DFT results

[DFT-HSE06] Cs2RbAsF6 (space group Fm-3m), +2.4% isotropic strain within the (110) plane: density = 4.088 g/cm³, mean distance to the nearest neighbour = 2.369 Å, shortest distance from Rb to its first shell of neighbours = 2.701 Å, longest distance from Rb to its first shell of neighbours = 2.789 Å, strain normal to the (110) plane = -2.356 %
[r2SCAN+rVV10] Mo2TiSe6 (space group C2/m): density = 6.101 g/cm³, mean distance to the nearest neighbour = 2.515 Å, lattice constant a = 14.43 Å, lattice constant b = 3.376 Å, lattice constant c = 8.614 Å, β of the conventional cell = 112.2 °
[DFT-r2SCAN] Cu2SnO2Te (space group Imm2): density = 6.531 g/cm³, mean distance to the nearest neighbour = 2.105 Å, lattice constant a = 3.808 Å, lattice constant b = 10.91 Å, lattice constant c = 4.963 Å, mean distance from the O site to its 4 nearest neighbours = 2.084 Å
[DFT-PBEsol] trizinc dinitride (space group R-3c): density = 6.645 g/cm³, mean distance to the nearest neighbour = 2.008 Å, lattice constant a = 5.263 Å, lattice constant c = 14.01 Å, mean distance from the Zn site to its 4 nearest neighbours = 2.108 Å [expt.: Zn3N2 (cubic D5_3 type, Ia-3): density 6.22 g/cm³]
[DFT-r2SCAN] Ti6Ga2S (space group Fm-3m): density = 5.062 g/cm³, mean distance to the nearest neighbour = 2.451 Å, lattice constant a = 8.443 Å, mean distance from the S site to its 6 nearest neighbours = 2.297 Å
[DFT-r2SCAN] SrHg5Bi4 (space group P-3m1): density = 10.07 g/cm³, mean distance to the nearest neighbour = 3.067 Å, lattice constant a = 4.802 Å, lattice constant c = 15.91 Å, mean distance from the Hg site to its first shell of neighbours = 3.158 Å
[DFT-PBEsol] Mg3Y3PtAgAl (space group P-6): density = 5.549 g/cm³, mean distance to the nearest neighbour = 2.835 Å, lattice constant a = 7.805 Å, lattice constant c = 3.798 Å, mean distance from the Ag site to its 6 nearest neighbours = 2.754 Å
[HSE06+D3] BNH5I (space group Cmc21): density = 2.546 g/cm³, mean distance to the nearest neighbour = 1.247 Å, lattice constant a = 7.216 Å, lattice constant b = 6.565 Å, lattice constant c = 8.634 Å, mean distance from the I site to its first shell of neighbours = 2.292 Å
[DFT-PBEsol] Ti2Fe2RhNiAl2 (space group P-4m2): density = 7.041 g/cm³, mean distance to the nearest neighbour = 2.521 Å, lattice constant a = 4.132 Å, lattice constant c = 5.843 Å, mean distance from the Ni site to its 8 nearest neighbours = 2.513 Å
[DFT-r2SCAN] Ti3Mo3CN2 (space group P31m): density = 7.088 g/cm³, mean distance to the nearest neighbour = 2.083 Å, lattice constant a = 5.202 Å, lattice constant c = 4.713 Å, mean distance from the Mo site to its 3 nearest neighbours = 2.122 Å
[DFT-r2SCAN] TiRuO4 (space group C2/m): density = 4.767 g/cm³, mean distance to the nearest neighbour = 1.878 Å, lattice constant a = 12.40 Å, lattice constant b = 3.877 Å, lattice constant c = 6.476 Å, β of the conventional cell = 107.6 °
[DFT-r2SCAN] Ge3Sn2SeTe4 (space group Cm): density = 5.944 g/cm³, mean distance to the nearest neighbour = 2.815 Å, lattice constant a = 7.879 Å, lattice constant b = 4.255 Å, lattice constant c = 17.52 Å, β of the conventional cell = 96.28 °
[DFT-HSE06] MgIn2O4 (space group Cmce): density = 6.122 g/cm³, mean distance to the nearest neighbour = 2.050 Å, lattice constant a = 5.657 Å, lattice constant b = 11.39 Å, lattice constant c = 5.353 Å, mean distance from the In site to its 8 nearest neighbours = 2.583 Å
[DFT-PBEsol] ReFe4Co4Ni (space group P4mm): density = 10.44 g/cm³, mean distance to the nearest neighbour = 2.433 Å, lattice constant a = 2.688 Å, lattice constant c = 15.49 Å, mean distance from the Re site to its 12 nearest neighbours = 2.611 Å
[DFT-r2SCAN] diyttrium tricarbide (space group I-43d), -1% axial strain in the [110] direction: density = 5.069 g/cm³, mean distance to the nearest neighbour = 1.789 Å, longest distance from Y to its first shell of neighbours = 3.060 Å, mean transverse strain = 0.534 % [expt.: Y2C3 (Pu2C3 type, I-43d): density 5.09 g/cm³ (X-ray density; prepared at 70 kbar, 1300 C, X-ray diffraction)]
[DFT-PBEsol] Cu2Al (space group Immm) (remark: doubtful): density = 6.952 g/cm³
[DFT-PBEsol] LaFe2Ga (space group P63/mmc), alternating spin-up and spin-down (11-20) planes: density = 7.278 g/cm³, mean distance to the nearest neighbour = 2.443 Å
[DFT-PBEsol] La2Cu3AlSn4 (space group P-4m2): density = 7.497 g/cm³, mean distance to the nearest neighbour = 2.740 Å, lattice constant a = 4.435 Å, lattice constant c = 10.93 Å, mean distance from the Cu site to its first shell of neighbours = 2.635 Å
[DFT-HSE06] Na2MgZrSeS3 (space group P1): density = 3.353 g/cm³, mean distance to the nearest neighbour = 2.651 Å, lattice constant a = 7.592 Å, lattice constant b = 7.594 Å, lattice constant c = 7.983 Å
[DFT-r2SCAN] Mo2CrRuN4 (space group P3m1), ordering with P3m1 symmetry, 9% of pairs unlike: density = 8.650 g/cm³, mean distance to the nearest neighbour = 2.061 Å
[DFT-r2SCAN] RuAsTe (space group P21): density = 8.433 g/cm³, mean distance to the nearest neighbour = 2.509 Å, lattice constant a = 6.368 Å, lattice constant b = 6.332 Å, lattice constant c = 6.457 Å, β of the conventional cell = 113.3 ° [expt.: RuAsTe (arsenopyrite type, P21/c): density 8.58 g/cm³ (298 K, X-ray density)]
[DFT-r2SCAN] Fe2Pd9Bi (space group I4/mmm), I4/mmm order with 67% unlike pairs (remark: not the ground state): density = 11.53 g/cm³, mean distance to the nearest neighbour = 2.744 Å, lattice constant a = 5.581 Å, lattice constant c = 23.65 Å
[r2SCAN+D3(BJ)] C11H15CuCl2N2O2 (space group P1): density = 1.788 g/cm³, mean distance to the nearest neighbour = 1.202 Å, lattice constant a = 5.790 Å, lattice constant b = 6.151 Å, lattice constant c = 9.617 Å, mean distance from the Cu site to its 4 nearest neighbours = 2.040 Å
[rVV10] AgH4C2N3Te2 (space group P21/c): density = 3.759 g/cm³, mean distance to the nearest neighbour = 1.401 Å, lattice constant a = 4.731 Å, lattice constant b = 17.68 Å, lattice constant c = 9.920 Å, β of the conventional cell = 112.8 °
[DFT-PBEsol] PdFe8Pt (space group Cmmm): density = 10.27 g/cm³, mean distance to the nearest neighbour = 2.420 Å, lattice constant a = 4.133 Å, lattice constant b = 19.81 Å, lattice constant c = 2.956 Å, mean distance from the Pd site to its 8 nearest neighbours = 2.564 Å
[DFT-HSE06] Cd5Hg2Te7 (space group R3m): density = 6.232 g/cm³, mean distance to the nearest neighbour = 2.841 Å, lattice constant a = 4.642 Å, lattice constant c = 79.53 Å, mean distance from the Hg site to its 4 nearest neighbours = 2.842 Å
[DFT-HSE06] ordered In0.5Sc0.5N (space group P-6m2): density = 5.561 g/cm³, mean distance to the nearest neighbour = 2.154 Å
[DFT-r2SCAN] Ag2PbGeO4 (space group P-6m2): density = 7.299 g/cm³, mean distance to the nearest neighbour = 2.080 Å, lattice constant a = 3.911 Å, lattice constant c = 9.613 Å, mean distance from the Ge site to its 2 nearest neighbours = 1.732 Å
[DFT-r2SCAN] CaRuSi3 (space group Cmmm): density = 4.122 g/cm³, mean distance to the nearest neighbour = 2.489 Å, lattice constant a = 3.927 Å, lattice constant b = 21.99 Å, lattice constant c = 4.207 Å, mean distance from the Ru site to its 5 nearest neighbours = 2.368 Å
[DFT-PBEsol] ordered Ga0.5In0.5P (space group P3m1): density = 4.508 g/cm³, mean distance to the nearest neighbour = 2.419 Å, lattice constant a = 3.986 Å, lattice constant c = 13.19 Å, mean distance from the In site to its 4 nearest neighbours = 2.504 Å
[r2SCAN+D3(BJ)] C16H8O3 (space group P212121): density = 1.545 g/cm³, mean distance to the nearest neighbour = 1.196 Å, lattice constant a = 3.832 Å, lattice constant b = 5.866 Å, lattice constant c = 47.46 Å, mean distance from the O site to its 2 nearest neighbours = 1.366 Å
[DFT-r2SCAN] ordered Ta0.5Nb0.5N (space group Pm), ordering with Pm symmetry, 33% of pairs unlike: density = 10.96 g/cm³, mean distance to the nearest neighbour = 2.082 Å, lattice constant a = 9.033 Å, lattice constant b = 2.912 Å, lattice constant c = 10.44 Å, β of the conventional cell = 90.00 °